SnSi4C5 [#44] (-1.5% biaxial strain in the (001) plane) was studied in PET-OMAD-S (machine-learned potential), where its mean atomic volume equals 11.1 Å³/atom.

CaMgW2Se8 [#82] was studied in DFT (PBEsol), where its enthalpy of formation equals -0.45 eV/atom.

Within DFT (PBE), BiIn3PAs3 [#38] is found to have an enthalpy of formation of -0.06 eV/atom.

AlSc2Ga3N6 [#156] was studied in PET-MAD-S 1.6 (machine-learned potential), where its enthalpy of formation equals -1.07 eV/atom.

Within DFT (PBEsol), InGaSeTe [Fmmm] (-0.75% uniaxial strain along [010]) is found to have a mean atomic volume of 26.7 Å³/atom.

Within EAM (force field), CoPtNi2 [P2/m] is found to have a mean atomic volume of 11.6 Å³/atom.

PtPdNi2Ge4 [Pm] (+1.2% biaxial strain in the (001) plane) was studied in DFT (PBE), where its density of states within about 0.2 eV of the Fermi energy equals 0.265 states/eV per atom.

MAX-phase Mo2GaC (-3.6% biaxial strain in the (11-20) plane) was studied in r2SCAN meta-GGA, where its mean atomic volume equals 12.9 Å³/atom.

Ti3InN4 [#221] was studied in MACE-MPA-0 (machine-learned potential), where its bulk modulus K equals 250 GPa.

Au3Br2I [I4/mmm] was studied in MACE-MPA-0 (machine-learned potential) (remark: doubtful: it relaxed to a cell whose proportions differ from the given one's by over 8%), where its lowest ω_opt(Γ) (< 0 if imaginary) equals 21.90 cm⁻¹.

Within DFT (PBEsol), manganese gallium nitride [#221] (+0.8% biaxial strain in the (001) plane) is found to have a net magnetic moment μ of 0.58 μB per atom.

Hf2Si3C5 [#160] was studied in DFT (PBE), where its direction-averaged hole mass mh (harmonic mean) equals 0.433 m0.

LiNbO3-type zinc metatitanate [#161] (+1% uniaxial strain along [1-100]) was studied in rigid-ion Morse (force field), where its mean atomic volume equals 10.2 Å³/atom.

Fe2Te3O8 [C2/c] was studied in PBE+U, where its net magnetic moment μ equals 0.00 μB per atom.

WTeMo2O12 [#107] (+3% biaxial strain in the (001) plane) was studied in DFT (PBE), where its theoretical Eg equals 0.47 eV.

wurtzite cadmium selenide [#186] (+1.6% biaxial strain in the (11-20) plane, other dimensions held) was studied in HSE06@PBE, where its theoretical Eg equals 1.30 eV. When unstrained CdSe (hexagonal, P63mc) is measured, the band gap is 1.74 eV.

Within vdW-DF-cx, PtNiSi2 [Pmn21] (+1.5% uniaxial strain along [010]) is found to have a theoretical Eg of 0.00 eV.

Within DFT (PBEsol), NiPd [#194] is found to have a density of states within about 0.2 eV of the Fermi energy of 1.832 states/eV per atom, a Fermi velocity averaged over the Fermi surface of 2.192 10⁵ m/s, a spin polarisation in the vicinity of the Fermi level of -78.31 % and a largest local spin magnetic moment μ_spin of 0.854 μB.

ZrSe2 [P63/mmc] was studied in GFN1-xTB (tight binding) (remark: doubtful: it relaxed to a cell whose proportions differ from the given one's by over 8%), where its density of states within about 0.2 eV of the Fermi energy equals 0.356 states/eV per atom and its relative energy E_rel (reference: P42/nmc structure) equals 124.2 meV atom⁻¹.

Within PBE+D3(BJ), CdS [P-6m2] is found to have a density of states within about 0.4 eV of the Fermi energy of 0.177 states/eV per atom and a relative energy vs. the sphalerite-type polymorph of 261.5 meV atom⁻¹.

Within MACE-MPA-0 (machine-learned potential), SnSi2Ge3 [#44] (+2.4% biaxial strain in the (001) plane, other dimensions held) is found to have a lowest ω_opt(Γ) (< 0 if imaginary) of 74.09 cm⁻¹.

Within HSE06@PBE, CsGaS2-mC16 [#15] (+1.2% biaxial strain in the (001) plane) is found to have a theoretical Eg of 4.00 eV.

Within DFT-LDA, B1 sodium iodide (+2.4% biaxial strain in the (110) plane) is found to have a ΔE vs. the undeformed cell of 4.083 meV atom⁻¹ and an average in-plane stress (tensile positive) of 0.865 GPa.

Within r2SCAN+rVV10, TaMoSe2Te2 [#156] is found to have a density of states within about 0.2 eV of the Fermi energy of 0.469 states/eV per atom.